- Si(001)-2×1, otherwise covered with H, at +3.0% in-plane strain, reaction Cl* + H* → HCl(g) (recombinative desorption; both atoms leave one Si atom) with both atoms from the first of two neighbouring top atoms that aren't dimerised (SiH-Cl and SiH-H), 2.51 nm² cell: transition-state theory on RPBE//r²SCAN+rVV10 (remark: r2SCAN+rVV10 missed its lab check on barriers) log10 of the rate constant in s⁻¹ at 400 °C -3.6, log10 of the rate constant in s⁻¹ at 600 °C 0.5, log10 of the rate constant in s⁻¹ at 800 °C 3.0, log10 of the rate constant in s⁻¹ at 1000 °C 4.7
- α-cristobalite SiO2(101) with 4.9 single silanols per nm², reaction O-AlMe(OiPr)* + H2O + H2O → O-Al(OH)(OiPr)* + CH4 + H2O (co-reactant's ligand exchange; following O-H* + AlMe2(OiPr) → O-AlMe(OiPr)* + CH4; the grafted Al is bonded to one O and one OH of the surface), 1.63 nm² cell: transition-state theory on RPBE//r²SCAN+rVV10 (remark: r2SCAN+rVV10 missed its lab check on barriers) log10 of the surface reaction rate constant in s⁻¹, starting from the adsorbed state, at 100 °C -2.2, log10 of the surface reaction rate constant in s⁻¹, starting from the adsorbed state, at 200 °C 0.9, log10 of the surface reaction rate constant in s⁻¹, starting from the adsorbed state, at 300 °C 2.8, log10 of the surface reaction rate constant in s⁻¹, starting from the adsorbed state, at 400 °C 4.2